Al2NP (Pmn21, No. 31) | HSE03 | calculated direct gap E_g,dir 0.803 eV
cubic AsGa | PBEsol | calculated direct gap E_g,dir 0.377 eV; vs experimental value: band gap = 1.43 eV (bulk)
PbSc2ZrO6 (lead scandium zirconium oxide) (R32, No. 155) | HSE06 | calculated direct gap E_g,dir 3.533 eV
AsCd2O7V (C2/m, No. 12) | LDA | calculated direct gap E_g,dir 2.856 eV